First-principles data

formula  symmetry  functional  result
CaZn2Ge2  I4/mmm  r2SCAN+rVV10  negative of the reaction energy for N$_2$ uptake 1.68 eV per molecule
NdAgSb2  P4/nmm  r2SCAN+rVV10  negative of the reaction energy for N$_2$ uptake 0.30 eV per molecule
AcMn2Ge2  I4/mmm  DFT (r2SCAN)  negative of the reaction energy for N$_2$ uptake 1.52 eV per molecule; gravimetric N$_2$ uptake in the first step 3.9 %
GdRhSb  Pnma  DFT (r2SCAN)  negative of the reaction energy for N$_2$ uptake 2.78 eV per molecule; gravimetric N$_2$ uptake in the first step 3.7 %
LaPtSb  P6$_3$mc  DFT (r2SCAN)  negative of the reaction energy for N$_2$ uptake 0.63 eV per molecule; gravimetric N$_2$ uptake in the first step 3.1 %